Computed values

Within rev-vdW-DF2, hfac ligand loss on Ir(111) (Zn(C2H5)(hfac)* → Zn(C2H5)* + hfac*) (hfac: hexafluoroacetylacetonate) (remark: this method missed its lab check) is found to have an activation barrier from the adsorbed reactant of 0.37 eV and an energy of the transition state relative to the gas-phase reactant of -2.21 eV. A surface O atom (bonded to 5 Mg; 2.1 Å below the adsorbate-free surface's top heavy atom) beside reacted F2 (split into 2 × F (on Mg)) on clean MgO(100) (θ = 0.71 nm⁻²) was studied in r²SCAN ΔSCF on r²SCAN+rVV10 geometries (remark: its lab check passed, but had no case like this; other products may be lower), where its core-level O 1s binding energy (from the vacuum level of the adsorbate-free surface, calibrated to one measured line) equals 533.51 eV, its core-level O 1s binding-energy shift (relative to the substrate's own line) equals -0.36 eV, its initial-state part of the O 1s shift (relative to the substrate's own line) equals -0.30 eV and its final-state (screening) part of the O 1s shift (relative to the substrate's own line) equals -0.06 eV. Within DFT-r2SCAN, delta-Ni2Si (remark: not checked against measurements) is found to have a share of the projected density of states at the Fermi level (Si s orbitals) of 2 %, a share of the projected density of states at the Fermi level (Si p orbitals) of 21 %, a share of the projected density of states at the Fermi level (Ni s orbitals) of 4 %, a share of the projected density of states at the Fermi level (Ni p orbitals) of 3 % and a share of the projected density of states at the Fermi level (Ni d orbitals) of 71 %. Within rev-vdW-DF2, the reaction WO2Cl2* → WO2Cl* + Cl* on Si-terminated tetragonal WSi2(112) (remark: this method missed its lab check; it probably has a faster way to split) is found to have an activation barrier from the adsorbed reactant of 0.76 eV and an energy of the transition state relative to the gas-phase reactant of -2.18 eV. A pair made of interstitial H and a Ga vacancy in CuAu-I ordered InGaAs2 (No. 115) (alternating In and Ga (001) planes (real alloy largely random), charge state -2) was studied in DFT-r2SCAN (remark: such values missed their lab check, which had only other elements; one k-point can split like atoms by about 0.3 eV), where its initial-state Ga 2p binding-energy shift from the perfect crystal (one atom 4.7 Å from the defect's centre) equals -0.61 eV. a vacuum-separated Hf0.5Zr0.5O2 (010) slab containing 6 cation planes and constructed from the non-centrosymmetric orthorhombic structure (space group Pca2_1) (bare faces, alternately stacked Hf and Zr planes, polar direction parallel to c) was studied in one-shot HSE06 on r²SCAN+rVV10 orbitals and geometries (remark: not checked against measurements; the k-mesh can miss a band edge), where its ionisation energy (mean of both faces) equals 8.14 eV, its electron affinity (mean of both faces) equals 2.78 eV and its calculated band gap (counting any surface states) equals 5.36 eV. The etch step CH2F2(g) → CH2F (on 1 Ge) + F (on 1 Ge) (CH2F2 breaking its C-F bond) on clean germanium (100) surface with buckled dimers in a p(2×2) arrangement (1.28 nm² surface cell) was studied in r²SCAN+rVV10, where its change in the cell's outward dipole (at the transition state, from the surface before the step) equals 0.05 e Å, its Hirshfeld charge of the reacting Ge atom (at the transition state) equals 0.12 e, its Hirshfeld charge of the reacting C atom (at the transition state) equals 0.15 e, its Hirshfeld charge of the reacting F atom (at the transition state) equals -0.17 e and its change in the cell's outward dipole (with the products adsorbed, from the surface before the step) equals -0.20 e Å. Within r²SCAN + defect scattering theory, Zr on Si's site in CoSi2 (Fm-3m) (remark: not checked against measurements) is found to have a residual resistivity in the dilute limit of 15.5 μΩ cm per at.%. InF(NH2)2⁺ → NH2⁺ + InF(NH2) (gas phase) was studied in ωB97M-V//ωB97X-D3(BJ) (remark: not checked against measurements), where its dissociation energy at 0 K equals 5.05 eV. Within DFT-r2SCAN, an O atom (bonded to 3 Ga; 3.21 Å from the defect) at interstitial H (charge +1; as a hydroxyl; nearest metals Ga at 2.3 Å, Zn at 2.5 Å, In at 2.6 Å, Ga at 2.8 Å and Zn at 3.4 Å) in low-density a-InGaZnO4 model with ρ = 5.24 g·cm⁻³ (remark: not checked against measurements; a learned potential made the glass; includes a lasting rearrangement of the glass; without the cell's charged background, about 0.2 eV higher per unit of positive charge; with the core hole its sign may differ) is found to have an initial-state O 1s binding-energy shift (relative to its element's mean in the defect-free film) of 0.36 eV and an initial-state O 1s binding-energy shift (relative to the same atom without the defect) of 0.07 eV. Within DFT-HSE06, polar orthorhombic (Pca21) Hf0.5Zr0.5O2 with Te on 3.12% of the cation sites (zero stress, one Zr16Hf15TeO64 special quasirandom structure (SQS)) is found to have a mean static permittivity (at fixed strain) of 23.3, a static permittivity along the long axis a (at fixed strain) of 20.8, a static permittivity along b (at fixed strain) of 25.3 and a static permittivity along the polar axis c (at fixed strain) of 23.9. Within r²SCAN-D4//ωB97X-D3(BJ), the SbF2⁺ + Br + 2e⁻ channel in electron ionization of gaseous SbF2Br (remark: not checked against measurements) is found to have a thermochemical threshold energy at 0 K of 11.82 eV. Within HSE06 ΔSCF on r²SCAN+rVV10 geometries, an N atom (bonded to 2 C and Si, and to Si of the surface; one of 2 alike) of intact adsorbed SiH2(NMe2)2 on bare Si(100), with buckled dimers (p(2×2)) (coverage 0.85 per nm²) (remark: its lab check passed, but had no case like this; partly dissociated, with a bond stretched by over 18%) is found to have a core-level N 1s binding energy (from the vacuum level of the adsorbate-free surface, calibrated to one measured line) of 404.39 eV. Within LAK + a wind-force scattering model, the jump of one host Mo atom into a neighboring Mo vacancy in Mo3Al (No. 223) (jump vector (-0.25, 0.5, -0.25) in fractional coordinates, jump length 3.03 Å) (remark: the same calculation in r2SCAN missed its lab check; its sign is often wrong in transition metals) is found to have an electron-wind coefficient K, the wind's effective charge times the resistivity (negative if pushed along the electron flow) (current along the jump) of -148 μΩ cm. Within transition-state theory on optB88-vdW//r²SCAN+rVV10, the reaction Ru(tmm)(CO)3 → Ru(tmm)(CO)2* + CO* (Ru(tmm)(CO)3 = tricarbonyl(trimethylenemethane)ruthenium) at a full inhibitor layer of trimethoxy(propyl)silane (bound by Si(nPr)(OMe)3 → SiC5H13O2* + CH3O*; 1.7 per nm²) on clean TiN(100) (supercell area 1.78 nm², p_gas = 10 Pa) (remark: not checked against measurements; its electronic state is in doubt; no saddle was found; the product can fall back, so it assumes a further step that takes 1 s; the products lie above the transition state; with estimated vibrations) is found to have a log10 of the net rate per site in s⁻¹, ignoring competing reactions (150 °C) of -14.0, a log10 of the net rate per site in s⁻¹, ignoring competing reactions (250 °C) of -13.9 and a log10 of the net rate per site in s⁻¹, ignoring competing reactions (350 °C) of -13.9. A Re atom occupying a Zr lattice site in monoclinic ZrO2 (total magnetic moment 0 μB for q = -3 and 1 μB for q = -4, metastable configuration at q = -3) was studied in HISS (remark: one charge is never the lowest (negative U); a lower electronic state was found), where its mass-weighted displacement ΔQ between the charge states (-3/-4) equals 2.41 amu^½ Å and its largest displacement of an atom between the charge states (-3/-4) equals 0.17 Å. Within B2GP-PLYP-D3(BJ)//ωB97X-D3(BJ), the F-loss channel forming BBr⁻ in DEA to gaseous BFBr (remark: not checked against measurements) is found to have a thermochemical threshold energy at 0 K of 5.36 eV. Within r²SCAN+rVV10, a surface Ru atom (bonded to H, O and 9 Ru, and to B of the adsorbate; 1.0 Å below the adsorbate-free surface's top heavy atom) beside intact adsorbed BH3 on Ru(0001)-p(2×2)-O (θ = 1/4, hcp sites) (θ = 0.99 nm⁻²) (remark: at best metastable, as a reacted form is lower) is found to have a bond length Ru-H of 1.71 Å, a bond length Ru-O of 2.06 Å, a shortest bond length Ru-Ru of 2.59 Å, a longest bond length Ru-Ru of 2.87 Å and a bond length Ru-B (to the adsorbate) of 2.22 Å. Within r²SCAN-D4//ωB97X-D3(BJ), the gas-phase dissociation W(iPr)Cl5 → WCl5 + iPr (remark: not checked against measurements) is found to have a bond dissociation energy at 0 K of 0.77 eV. BuOH adsorbed on β-Si3N4(0001) with 6.0 NH2 and 6.0 NH per nm² (intact molecule, surface coverage 0.67 nm^-2) was studied in rev-vdW-DF2//r²SCAN+rVV10 (remark: not checked against measurements), where its adsorption energy (negative if bound) equals -0.62 eV. Within DFT-r2SCAN, an O vacancy near the interface of amorphous Al2O3 on bixbyite In2O3(001) (0.0 Å into the bixbyite In2O3 from interface 1, total charge 0, reaction: the O vacancy + H2 → 2 H on its cations) (remark: one path at one site in one model; not checked against measurements) is found to have an energy of the initial state relative to the neutral site alone and H2 in the gas of 0.27 eV, an energy of the transition state relative to the neutral site alone and H2 in the gas of 1.09 eV and an energy of the final state relative to the neutral site alone and H2 in the gas of 0.14 eV. Substitutional N in C (No. 227) (charge state -1, free-carrier scattering neglected, defect concentration 1 × 10²⁰ cm⁻³) was studied in PBEsol (partly with r²SCAN force constants) + T-matrix and Boltzmann transport (remark: the same calculation in r2SCAN missed its lab check on dopants that give free carriers; from a small supercell, whose images affect the defect strongly), where its lattice thermal conductivity at 300 K (free paths limited by boundaries to 20 nm) equals 68.3 W/(m K), its lattice thermal conductivity at 300 K (free paths limited by boundaries to 100 nm) equals 202 W/(m K) and its lattice thermal conductivity at 300 K (free paths limited by boundaries to 1000 nm) equals 468 W/(m K). A Si atom (bonded to 4 F, and to O of the surface) of intact adsorbed SiF4 on amorphous Al2O3 with 7.2 OH groups/nm² (θ = 0.90 nm⁻²) was studied in PBEsol ΔSCF on r²SCAN+rVV10 geometries (remark: its lab check passed, but had no case like this; one small patch, and a learned potential made the glass; the surface is metastable, as it has a lower form; a bond of the surface opens), where its core-level Si 2p3/2 binding energy (from the vacuum level of the adsorbate-free surface, calibrated to one measured line) equals 109.18 eV. Within HISS, Nb on Ga's site in wurtzite GaN (P63mc) (net spin 1 μB at charge +1 and 2 μB at charge 0) (remark: such values missed their lab check) is found to have a relaxation energy (charge +1, from the geometry of charge 0) of 0.71 eV, a Huang Rhys factor (charge +1, from the geometry of charge 0) of 12, an effective phonon energy (charge +1, along the +1/0 configuration coordinate) of 57 meV, a relaxation energy (charge 0, from the geometry of charge +1) of 0.69 eV, a Huang Rhys factor (charge 0, from the geometry of charge +1) of 12 and an effective phonon energy (charge 0, along the +1/0 configuration coordinate) of 53 meV. Within rev-vdW-DF2//r²SCAN+rVV10, the reaction O-H* + Mo(NMe2)4 → O-Mo(NMe2)3* + HNMe2 (first ligand exchange) on α-cristobalite SiO2(101) with 4.9 single silanols per nm² (1.63 nm² cell) (remark: not checked against measurements) is found to have an adsorption energy before reaction (negative if bound) of -0.85 eV and a reaction energy (from the separated reactants to the separated products, at the best site found) of -0.96 eV. An O atom (neighbours Ga at 1.85 Å (which has 5 O), In at 2.08 Å (6 O), In at 2.13 Å (6 O)) in a-InGaZnO (In:Ga:Zn = 2:1:1) (defect-free quenched configuration #2, spectral broadening 1 eV, measured ZnO peak used as the energy calibration standard) was studied in r²SCAN with a full core hole (remark: such values missed their lab check; a learned potential made the glass), where its onset of the O K-edge absorption (where the cross-section reaches 0.25 Mb) equals 532.07 eV, its centroid of the O K-edge absorption (over 528 to 548 eV) equals 539.04 eV, its peak energy of the O K-edge absorption (1st of 3 peaks) equals 533.6 eV, its peak energy of the O K-edge absorption (2nd of 3 peaks) equals 538.9 eV and its peak energy of the O K-edge absorption (3rd of 3 peaks) equals 540.7 eV. Within scalar-relativistic r²SCAN, an isolated pair of neutral Si and La atoms (lowest electronic state found, the interaction energy over the bare nuclei's repulsion) (remark: not checked against measurements; r2SCAN's free La atom has a configuration that isn't the lowest in CCSD(T)) is found to have a screening function (1.6 Å apart) of 0.00160, a screening function (1.8 Å apart) of 0.000470, a screening function (2 Å apart) of -0.000165 and a screening function (2.2 Å apart) of -0.000498. Within rev-vdW-DF2, H2O* → OH* + H* on the Mo/Si-terminated (110) surface of tetragonal MoSi2 is found to have a O-H distance in the transition state (breaking bond) of 1.47 Å, a magnitude of the transition state's imaginary frequency (rigid slab) of 1098 cm-1, a net Bader charge on the adsorbate in the transition state of -0.61 e and a zero-point correction to the forward barrier of -0.18 eV. Within a collision-limit estimate on r²SCAN-D4//PBE0-D3(BJ), the gas-phase reaction Hf(tBu)4 → Hf(tBu)3 + tBu (remark: not checked against measurements; the functionals disagree widely) is found to have a log10 of an upper bound on the high-pressure rate constant in s⁻¹ (200 °C) of -6.1, a log10 of an upper bound on the high-pressure rate constant in s⁻¹ (300 °C) of -1.3 and a log10 of an upper bound on the high-pressure rate constant in s⁻¹ (400 °C) of 2.0. gaseous P(NH2)2 (name: diamidophosphorus) was studied in ωB97M-V without VV10//ωB97X-D3(BJ) (remark: not checked against measurements), where its mean static electronic polarizability equals 7.26 Å³. Within DFT-r2SCAN, a Zn atom (bonded to 4 O; 3.78 Å from the defect) at interstitial H (charge -1; as a hydroxyl; nearest metals Zn at 2.3 Å, Zn at 2.4 Å, Ga at 2.5 Å, Ga at 2.6 Å and In at 2.6 Å) in amorphous In-Ga-Zn oxide (In:Ga:Zn = 3:1:1) (remark: not checked against measurements; a learned potential made the glass; it may ionize in a larger cell; metals trap two of the electrons, and in HSE06 such forms are almost never as stable as charge +1; without the cell's charged background, about 0.2 eV higher per unit of positive charge; with the core hole its sign may differ) is found to have an initial-state Zn 1s binding-energy shift (relative to its element's mean in the defect-free film) of 0.10 eV and an initial-state Zn 1s binding-energy shift (relative to the same atom without the defect) of 0.13 eV. Within HSE06 on r²SCAN geometries, a Ga atom (bonded to 4 O; 2.68 Å from the defect) at interstitial H (charge -1; as a hydroxyl; nearest metals Zn at 2.4 Å, Zn at 2.5 Å, Zn at 2.5 Å, Ga at 2.7 Å and In at 2.8 Å) in a-InGaZnO (In:Ga:Zn = 5:1:6) (remark: such values missed their lab check; a learned potential made the glass; it may ionize in a larger cell; metals trap two of the electrons, and in HSE06 such forms are almost never as stable as charge +1; includes a lasting rearrangement of the glass) is found to have a quadrupole coupling C_Q of ⁷¹Ga of 19.5 MHz.